Within anisotropic Eliashberg theory in PBEsol, Na2SrZn (P4mm) is found to have a superconducting transition temperature from anisotropic Eliashberg theory of 0.0 K. Within anisotropic Eliashberg theory in PBEsol, Pd3CuH2 (P-4m2) is found to have a superconducting transition temperature from anisotropic Eliashberg theory of 0.0 K. Within anisotropic Eliashberg theory in PBEsol, Ca3Pd4In4 (I-43m) is found to have a superconducting transition temperature from anisotropic Eliashberg theory of 0.0 K. Within anisotropic Eliashberg theory in PBEsol, GeP3 (germanium triphosphide) (R-3m) is found to have a superconducting transition temperature from anisotropic Eliashberg theory of 0.4 K. Within anisotropic Eliashberg theory in PBEsol, CuAu5 (P-62m) is found to have a superconducting transition temperature from anisotropic Eliashberg theory of 0.0 K. Within anisotropic Eliashberg theory in PBEsol, ordered CuTe0.5Se0.5 (P4mm) is found to have a superconducting transition temperature from anisotropic Eliashberg theory of 0.6 K. Th2Ag (I4/mcm) was studied in anisotropic Eliashberg theory in PBEsol, where its superconducting transition temperature from anisotropic Eliashberg theory equals 3.1 K. Measurements on Th2Ag (I4/mcm) find a superconducting temperature of 2.26 K. Ca2AgGa (Fm-3m) was studied in anisotropic Eliashberg theory in PBEsol, where its superconducting transition temperature from anisotropic Eliashberg theory equals 0.4 K. Within anisotropic Eliashberg theory in PBEsol, ThSc3PbBi3 (R3m) is found to have a superconducting transition temperature from anisotropic Eliashberg theory of 0.0 K. Ti2MoPdCd (I4mm) was studied in anisotropic Eliashberg theory in PBEsol, where its superconducting transition temperature from anisotropic Eliashberg theory equals 0.2 K. Within anisotropic Eliashberg theory in PBEsol, GaAl (P63/mmc) is found to have a superconducting transition temperature from anisotropic Eliashberg theory of 4.3 K. Within anisotropic Eliashberg theory in PBEsol, A15 Nb3Pt is found to have a superconducting transition temperature from anisotropic Eliashberg theory of 18.0 K. Experiment gives Nb3Pt (Pm-3n) a superconducting temperature of 10.9 K (argon arc-melted). Lu3ScBi4 (Pm-3m) was studied in anisotropic Eliashberg theory in PBEsol, where its superconducting transition temperature from anisotropic Eliashberg theory equals 0.0 K. La2CuSi3 (P-6m2) was studied in anisotropic Eliashberg theory in PBEsol, where its superconducting transition temperature from anisotropic Eliashberg theory equals 1.2 K. Within anisotropic Eliashberg theory in PBEsol, Li2BeGe (P63/mmc) is found to have a superconducting transition temperature from anisotropic Eliashberg theory of 0.0 K. Within anisotropic Eliashberg theory in PBEsol, HfBeB (P63/mmc) is found to have a superconducting transition temperature from anisotropic Eliashberg theory of 0.6 K.